InPt2ScSr (space group I-4m2, no. 119) / r2SCAN / electronic density of states near the Fermi level (within about 0.4 eV) 0.612 states/eV per atom
Hf3Zr2C3N2 (space group Cm), B substituting for C (site 3 of 3), 1 in 9 / r2SCAN / electronic density of states near the Fermi level (within about 0.4 eV) 0.199 states/eV per atom
Ba2BiO6Ta (space group R-3, no. 148), Zn at the Bi position (ZnBi), 1 in 4 / HSE06 (remark: doubtful) / M_tot per cell 0.250 Bohr magnetons / highest spin moment of any atom 0.018 Bohr magnetons
Cu2Pd5Sb (space group Fmmm, no. 69), Pb at the Sb position (PbSb), 1 in 4 / r2SCAN / electronic density of states near the Fermi level (within about 0.4 eV) 0.468 states/eV per atom
CaNiP2Pd, (100)-cut slab, about 8 Å thick, with Sr for the outermost Ca / PBEsol+DMFT / largest local d moment surviving at long times in the paramagnet 0.090 Bohr magnetons / largest instantaneous d-shell magnetic moment 0.975 Bohr magnetons / quasiparticle mass renormalization 1.210
Ba2MgSeO6 (space group Fm-3m), neutral Mg vacancy, 40-atom cell / BLYP (remark: doubtful: the moment doesn't fit the electron count, so bands are partly filled on this k-mesh) / M_tot per cell 0.706 Bohr magnetons / highest spin moment of any atom 0.042 Bohr magnetons
AgAuCuMg3Y3 (space group P3, no. 143) / r2SCAN / unit-cell parameter a 7.634 Å / lattice parameter c 4.012 Å
AgAl4Au3La2 (space group C222, no. 21) / BEEF-vdW / electronic density of states near the Fermi level (within about 0.4 eV) 0.564 states/eV per atom
AuPd9Sn2 (space group P4/mmm, no. 123), neutral Pd-site vacancy (VPd) (site 1 of 4), 24-atom cell / PBEsol / electronic density of states near the Fermi level (within about 0.4 eV) 0.748 states/eV per atom
chalcopyrite BCuSe2, (110) slab, 5.6 Å film / HISS (remark: doubtful: it includes the strain energy of another functional's geometry) / surface energy 0.33 J/m^2
hexagonal perovskite Ba5Nb4O15, Cd at the Nb position (CdNb) (3-fold site), 1 in 4 / TASK / M_tot per cell 3.006 Bohr magnetons / highest spin moment of any atom 0.877 Bohr magnetons
Cd3Te4Zn (space group Pmc21, no. 26), (110) slab, 8.6 Å film / r2SCAN+rVV10 / surface energy 0.46 J/m^2